Computed values

- Sb2Te3 in R-3m, at 8 GPa: PBE+D3(BJ) lowest q = 0 optical phonon frequency ν_opt (minus sign if imaginary) 67.93 1/cm
- ordered W0.5Mo0.5O2 in P-6m2, uniaxially strained by -1% along [1-100]: HSE06 hybrid DFT calculated Eg^dir 2.024 eV
- TeCrO6 in Pm: PBE+D3(BJ) Te-site bond length averaged over the 4 nearest neighbours 1.902 Å
- Ge2Ga2Se5 in P-3m1: PET-OMat-S (machine-learned potential) (remark: doubtful: it includes the strain energy of another functional's geometry) formation energy per atom -0.32 eV per atom
- NbIrAl2 in I-4m2: MACE-MPA-0 (machine-learned potential) (remark: without LO-TO splitting) highest Γ-point phonon frequency 316 1/cm
- ordered GeSe0.5Te0.5, 2D sheet: rev-vdW-DF2 calculated bandgap 0.66 eV
- Ti2GeO6 in C222: DFT (PBEsol) (remark: doubtful) calculated Eg^dir 3.822 eV
- In2GeHfO7 in Cm: RPBE (remark: doubtful: it includes the strain energy of another functional's geometry) formation energy per atom -1.87 eV per atom
- ordered Sn0.25Si0.75O2 in Immm: BLYP hole conductivity effective mass (directional harmonic mean) 1.477 m₀
- ordered GaSe0.75S0.25, 2D sheet, in-plane εxx = εyy = -1%: HSEsol calculated bandgap 3.19 eV
- SrAl2TiO6 in I-42m: DFT (PBE) me* 1.34 m₀
- Ba3PbO in Pm-3m, on the lattice of Sr3PbO: MACE-MPA-0 (machine-learned potential) bulk modulus B 77 GPa